## rhombohedral Ni2Ru3 (R-3m, rhombohedral)
MACE-MPA-0 (machine-learned potential) results
lowest Γ-point phonon frequency excluding acoustic modes (imaginary reported as negative): 92.53 cm^-1

## Y3HfZn2Al6 (R3m), on the lattice of HfSc3Zn2Al6
DFT-r2SCAN results
calculated electronic band gap: 0.0 eV